Computed values

[hybrid DFT (HSE06)] Ba2Y2Bi2S (space group I4/mmm), (100) surface, 7.7 Å film: E_vac − EF = 2.7 eV